Simulation summary

Within r²SCAN, rocksalt tin monophosphide (Fm$\bar{3}$m, no. 225) is found to have a magnetization M of 0.00 Bohr magnetons per atom.
Within r²SCAN+U, Cu1 Ga2 Mn1 O5 (C2/m, no. 12) is found to have an E$_{f}$ of -1.79 eV per atom.